Simulation summary

hybrid DFT (HSE06) predicts that Ca2Si2As3P in C2 has a volume of 24 Å³/atom. DFT (PBEsol) gives Ba2Sr6Ni intermetallic in Fm-3m a mean surface energy of the equilibrium shape of 0.364 J/m², a flatness of the equilibrium shape of 1, an elongation of the equilibrium shape of 1, a sphericity of the equilibrium shape of 0.93 and a formation energy of a 5 nm particle of 0.130 eV per atom. Experiment gives La (Fm-3m) a bulk modulus of 24.8 GPa (fcc). DFT (r2SCAN) predicts that fcc lanthanum metal in Fm-3m has a bulk modulus of 22 GPa. DFT (r2SCAN) gives an isolated Yb solute atom in cobalt aluminum silicide (Co2AlSi2) in P-3m1 a heat of solution of Yb of 2.27 eV, a heat of solution of Yb at saturation of 3.75 eV and a change of volume by one atom of Yb of 12.0 Å³. hybrid DFT (HSE06) predicts that Ge3Te2Se in P-3m1 has a calculated band gap of 0.5 eV. DFT (r2SCAN) gives a (010)-oriented surface of silver cadmium aluminum telluride (AgCdAlTe3) in Cm an ionization energy of 5.4 eV. hybrid DFT (HSE06) gives Ag2CdSiTe4 in Pc a calculated least direct gap of 1.56 eV, a calculated band gap with spin-orbit coupling of 1.30 eV, a density of 5.66 g/cm³ and an energy above competing phases of -17 meV/atom. DFT (r2SCAN) predicts that a (130)-oriented surface of hafnium copper nitride (Hf3CuN) in Cmcm has a work function of 3.9 eV. DFT (r2SCAN) predicts that NiGaSn intermetallic in I4/mmm has a net moment of 0.0 μB/atom. DFT (r2SCAN) predicts that a (151)-oriented surface of Zr2Ga3 intermetallic in Fdd2 has a surface energy of 1.7 J/m2. DFT (r2SCAN) predicts that the (221) surface of Ni3Si in Pm-3m (no spin) has a work function of 4.7 eV. DFT (r2SCAN) predicts that ScHf4C3N2 in R-3m has an energy of formation of -1.5 eV/atom.